Computed values

1. AlAs, (1 1 0) slab, thickness t = 4.1 Å: PBEsol+D3(BJ) electron affinity 3.6 eV [experiment: AlAs (F-43m): electron affinity 3.5 eV (approximate value)]
2. Sb$_{2}$Se$_{2}$Te [R$\bar{3}$m, no. 166], atomically thin sheet, 1L nanosheet: PBE+D3(BJ) electron affinity 4.6 eV
3. W2Se3S [Cm], sheet, 2 layers: DFT-LDA (remark: doubtful) electron affinity 4.0 eV
4. B$_{4}$N$_{2}$PAs [P3m1, no. 156], (11$\bar{2}$0) slab, thickness t = 5.9 Å: DFT-LDA (remark: doubtful: the cells may differ in a second way, such as a distortion that only some of them made, so their differences needn't come from the stated change) electron affinity 4.1 eV
5. cubic BAs [F-43m], (110) surface, 10.2 Å film: GGA-PBE electron affinity 4.7 eV
6. InGaS$_{2}$ [R3m, no. 160], atomically thin sheet, number of layers: 4: r2SCAN+D3(BJ) (remark: doubtful) electron affinity 4.1 eV
7. PbBr$_{2}$ [R$\bar{3}$m, no. 166], atomically thin sheet, number of layers: 2: rev-vdW-DF2 electron affinity 4.5 eV
8. CdSnSb$_{2}$ [R3m, no. 160], (11$\bar{2}$0) slab, thickness t = 9.3 Å: r²SCAN electron affinity 4.5 eV
9. GaAlO3, (100) film, about 12 Å thick (on the ordered crystal's own axes), with In for the outermost Al: revPBE electron affinity 4.1 eV
10. CdZnTe$_{2}$ [P3m1, no. 156], (11$\bar{2}$0) slab, thickness t = 6.6 Å: GGA-PBEsol electron affinity 3.5 eV
11. SnPtSe$_{4}$, atomically thin sheet: r²SCAN electron affinity 4.7 eV
12. Zn$_{2}$SSe [R3m, no. 160], (11$\bar{2}$0) slab, thickness t = 5.8 Å: GGA-PBE electron affinity 3.6 eV
13. Ta2O5 [Pmmn], (010) surface, 19.5 Å film: GGA-PBEsol electron affinity 4.7 eV [experiment: Ta2O5 (phase not stated): electron affinity 3.3 eV]
14. BeCdSSe [R3m, no. 160], (11$\bar{2}$0) slab, thickness t = 5.8 Å: GGA-PBE electron affinity 3.7 eV
15. Cs2O [R-3m], (11-20) surface, 4.3 Å film: GGA-PBE electron affinity 1.3 eV [experiment: Cs2O (R-3m): electron affinity 0.6 eV (n-type)]
16. LiOH, neutral V$_{O}$ in a sheet, supercell of 24 atoms: r²SCAN (remark: doubtful) electron affinity 1.2 eV
17. HfSSe [P6$_{3}$mc, no. 186], atomically thin sheet, number of layers: 2: PBE+D3(BJ) (remark: doubtful) electron affinity 5.6 eV
18. GaAlP$_{2}$ [Pmc2$_{1}$, no. 26], (0 1 0) slab, thickness t = 13.3 Å: GGA-PBEsol electron affinity 3.9 eV
19. In$_{2}$GaAlP$_{4}$ [P3m1, no. 156], (11$\bar{2}$0) slab, thickness t = 6.1 Å: HSE06@PBE electron affinity 4.2 eV
20. Al$_{2}$GaNP$_{2}$ [P3m1, no. 156], (11$\bar{2}$0) slab, thickness t = 3.6 Å: GGA-PBEsol electron affinity 3.9 eV
21. MoSSe [P-3m1], sheet, 3 layers: r²SCAN (remark: doubtful) electron affinity 4.6 eV
22. Al$_{4}$P$_{2}$AsSb [Cm, no. 8], (0 1 0) slab, thickness t = 10.1 Å: GGA-PBEsol electron affinity 4.6 eV
23. AlTe, atomically thin sheet: DFT-LDA electron affinity 3.6 eV
24. wurtzite InSb, (11$\bar{2}$0) slab, thickness t = 11.7 Å: HSE electron affinity 3.8 eV [experiment: InSb (F-43m): electron affinity 4.6 eV]